Computed values

## SrCa2Te3 (space group Immm), (010) surface, 16.1 Å film
HSE03 results
calculated band gap: 2.33 eV

## Ir2BiSbSe2 (space group No. 4)
rSCAN results
onset of strong absorption (10 per μm): 1.678 eV
reflectance at 589 nm: 51.91 %
refractive index at 589 nm: 5.501
extinction coefficient at 589 nm: 1.867
refractive index at 193 nm: 1.806
extinction coefficient at 193 nm: 2.449